Calculated properties

BaMoWO6 (P312) by OFR2 (remark: doubtful: it includes the strain energy of another functional's geometry) -> ΔE_mix vs. C2/m BaW2O6 and C2/m BaMo2O6 57.02 meV atom⁻¹